an isolated pair of neutral Ni and Sb atoms, lowest electronic state found, spin-unrestricted / scalar-relativistic r2SCAN / ⟨S^2⟩ at 1.3 Å separation: 3.76 / ⟨S^2⟩ at 1.4 Å separation: 3.76 / ⟨S^2⟩ at 1.5 Å separation: 0.76 / ⟨S^2⟩ at 1.6 Å separation: 0.76 / ⟨S^2⟩ at 1.8 Å separation: 0.76 / ⟨S^2⟩ at 2 Å separation: 0.95
isolated neutral Br–Cd diatomic system, lowest unrestricted SCF solution located / scalar-relativistic r2SCAN / ⟨S^2⟩ at 2.2 Å separation: 0.75 / ⟨S^2⟩ at 2.4 Å separation: 0.75